Simulation summary

LAK on r²SCAN geometries predicts that an O atom (bonded to 1 In and 2 Ga at 1.85 to 2.26 Å) in amorphous InGaO_x (In/Ga = 2/1) (no defects, quench #3) (remark: such values missed their lab check; a learned potential made the glass) has a ¹⁷O quadrupolar coupling constant C_Q of 2.83 MHz.
harmonic transition-state theory on rev-vdW-DF2 predicts that the dissociation of adsorbed SiH3Cl into adsorbed SiH2Cl and H on the Si-terminated C54-TiSi2(111) surface precovered with 3.7 N(CH3)2/nm² (A = 1.36 nm²) (remark: this method missed its lab check on clean surfaces' barriers; an adsorbed state may be short-lived; it may split as it lands; no saddle, as the path falls straight to the products) has a log₁₀ of the forward rate constant kf (s⁻¹) at 200 °C of 9.9, a log₁₀ of the forward rate constant kf (s⁻¹) at 300 °C of 10.0 and a log₁₀ of the forward rate constant kf (s⁻¹) at 400 °C of 10.1.